Computed values

Meep, on r2SCAN+rVV10 predicts that Ti2MoZn (P4/mmm) has a dense-line contrast of the mask of 91.6 % and a reticle-induced offset in best focus between two pitches of 11.3 nm.
Meep, on r2SCAN predicts that Nd3Rh2Ge2 (Pbcm) has a dense-line contrast of the mask of 93.9 % and a reticle-induced offset in best focus between two pitches of 8.5 nm.
Meep, on r2SCAN predicts that Sc12MgCo5 (Immm) has a dense-line contrast of the mask of 93.8 % and a reticle-induced offset in best focus between two pitches of 11.6 nm.
Meep, on r2SCAN with the gap of HSE06 gives cubic double perovskite Ba2GdRuO6 a dense-line contrast of the mask of 99.8 % and a reticle-induced offset in best focus between two pitches of 12.9 nm.
Meep, on r2SCAN gives MgZrRh (P4/nmm) a dense-line contrast of the mask of 92.8 % and a reticle-induced offset in best focus between two pitches of 11.3 nm.
Meep, on r2SCAN+rVV10 predicts that Y5Se7 (C2/m) has a dense-line contrast of the mask of 96.9 % and a reticle-induced offset in best focus between two pitches of 5.9 nm.
Meep, on r2SCAN gives Tc5Si (C2/m) a dense-line contrast of the mask of 91.1 % and a reticle-induced offset in best focus between two pitches of 12.6 nm.